First-principles data

Task: estimate the DFT-HSE06 result for a neutral Se-on-S antisite in Ag2HgGeS2Se2 (C2) (32-atom cell).
Answer: calculated largest gap near E$_F$ 0.837 eV and calculated HOMO-LUMO gap 0.837 eV